Calculated properties

trigonal S4SnTi (P-3m1) by PBE+D3(BJ) → volume per atom 20.4 Å^3/atom
trigonal Co2NiRu3 (P-3m1) by DFT-r2SCAN (remark: doubtful) → volume per atom 12.4 Å^3/atom
triclinic As3H2NaO9 (P-1) by DFT-PBEsol → electron band mass 0.50 m0
hexagonal NbP (P-6m2) by PET-MAD-S 1.6 (machine-learned potential) → volume per atom 16.0 Å^3/atom
rhombohedral CrO3Sb (R3c) by DFT-r2SCAN → maximum site-projected spin moment 2.870 μB
hexagonal MoS4Ta (P-6m2), -1% biaxial strain in the (0001) plane by revPBE+SOC → calculated bandgap 0.00 eV
hexagonal ordered W0.5Mo0.5N (P63/mmc), -1.5% biaxial strain in the (0001) plane by rSCAN → calculated bandgap 0.00 eV
L12 Fe3Ni (Pm-3m), at 3 GPa by DFT-PBE → total magnetic moment per atom 2.09 μB per atom
MgPb2TeO6 (Fm-3m) by DFT-PBEsol (remark: doubtful) → hole conductivity effective mass (directional harmonic mean) 0.918 m0
LaYAl2O6 (P-3m1) by MACE-MPA-0+D3(BJ) (machine-learned potential) → E_form -3.36 eV/atom
rhombohedral ClISe (R-3) by DFT-PBEsol → hole conductivity effective mass (directional harmonic mean) 0.768 m0
rhombohedral La4O9Y2 (R3), +1% biaxial strain in the (0001) plane, other dimensions held by DFT-PBEsol (remark: doubtful) → hole conductivity effective mass (directional harmonic mean) 3.028 m0